Computed values

## aqueous-phase Ge–O bond cleavage by H2O in the Ge(OH)F2-OSiH3 model cluster for the oxide of SiGe, 3 further explicit waters, in pure water, associative path
ωB97M-V/SMD//B3LYP-D4 results
remark: this method missed its lab check
electronic energy of the fourth transition state relative to the separated reactants (H transfer): -43.4 kJ/mol
electronic energy of the fourth intermediate relative to the separated reactants (adduct): -54.1 kJ/mol
electronic energy of the fifth transition state relative to the separated reactants (Ge-O breaks): -43.8 kJ/mol
electronic energy of the product complex relative to the separated reactants: -60.3 kJ/mol

## Zr–O bond cleavage in ZrF3-OZr(OH)3 (a cluster model of ZrO2) by H2O2 in aqueous solution with the reagent's O–O bond left intact, 3 further explicit waters, etchant at 1 mol/L, a path on which the metal first binds the new group
ωB97M-V/SMD//B3LYP-D4 results
remark: this method missed its lab check; includes the metal's uptake of water; the metal may hold too few waters; forms with a further bridge, which can be much lower, were left out
electronic energy of the fourth transition state relative to the separated reactants (Zr-O breaks): -142.8 kJ/mol